DFT results

We ran EAM (force field) on TaCu (No. 187) and found that its volume is 14.3 Å³ per atom.

When the (11-20) face of CdZnSe2 (No. 156) (8.1 Å thick layer) is calculated with MACE-MPA-0 (machine-learned potential), the surface energy is 0.22 J/m².

When a 2D form of InAl2Se2S is calculated with r2SCAN meta-GGA (remark: doubtful), the electron affinity is 3.76 eV.

When a slab cut parallel to the (110) plane of Li (~7 Å thick) is calculated with r2SCAN meta-GGA, the work function is 3.36 eV.

When a 2D form of TiPtSe2Te2 (No. 8) (1 layer thick) is calculated with rev-vdW-DF2 (remark: doubtful: the gap is so narrow that the bands may be crossed or inverted), the calculated smallest direct gap is 0.577 eV.

We ran MEAM (force field) on the (11-20) face of NiAl2 (No. 164) (7.0 Å thick layer) and found that its surface energy is 1.24 J/m².

When a neutral missing As atom in Al2AsP (No. 115) (32 atoms per supercell, pure elements as reference) is calculated with PBEsol+D3(BJ) (remark: doubtful: it includes the strain energy of another functional's geometry), the defect formation energy is 4.14 eV.

When neutral H in an interstitial position in B2 NiAl (No. 221) (simulation box of 32 atoms) is calculated with DFT (PBEsol), the largest shift of a host atom is 0.145 Å.

We ran r2SCAN meta-GGA on AgTeSe2 (No. 139) (remark: doubtful) and found that its density of states within about 0.4 eV of the Fermi level is 0.468 states/eV per atom.

When B20 RhGe is calculated with r2SCAN meta-GGA (remark: doubtful), the density of states within about 0.2 eV of the Fermi level is 0.195 states/eV per atom.

We ran mBJ on Al6PSb3As2 (No. 6) and found that its mean electron mass is 0.24 electron masses.

We ran DFT (PBEsol) on Zr3CN2 (No. 164) and found that its density of states within about 0.2 eV of the Fermi level is 0.309 states/eV per atom.

When the (11-20) surface of AlBNP (P3m1) (11.1 Å film) is calculated with HSE06@PBE, the electron affinity is 3.10 eV.

We ran DFT (PBE) on the (110) face of NaAgCl2 (No. 123) (11.0 Å thick layer) and found that its ionization potential is 5.03 eV.

When a neutral missing In atom in In2PAs (No. 115) (simulation box of 32 atoms) is calculated with HSE06 hybrid DFT (remark: doubtful: the step to a band edge, which was taken from another method's bands, may not hold here), the calculated widest gap near the Fermi level is 0.424 eV and the calculated gap between filled and empty levels is 0.000 eV.

We ran r2SCAN meta-GGA on Ti2Ni2GeSi (Pmn21) and found that its density of states within about 0.4 eV of the Fermi level is 0.468 states/eV per atom.